Within DFT-LDA, GaAl2As2Bi [I-4m2] is found to have an average volume per atom of 25.0 A^3/atom.

ZnHg₂TeSSe [P2₁] was studied in PET-MAD-S 1.6 (machine-learned potential), where its average volume per atom equals 27.7 A^3/atom.

Within SG4, Zn₃CdGa₂P₂N₈ [P1] is found to have an average volume per atom of 11.0 A^3/atom.

Within r²SCAN+D3(BJ), WTiSe3Te [P3m1] is found to have an average volume per atom of 22.3 A^3/atom.